With r²SCAN, we obtain for Mo4Ru2Nb3 (P-3m1, trigonal) a polycrystalline shear modulus in the Voigt-Reuss-Hill approximation of 96.38 GPa, a VRH-averaged elastic modulus E of 255.7 GPa, a c12 of 171.6 GPa, a c13 of 193.2 GPa, a c33 of 369.0 GPa and a c44 of 106.7 GPa.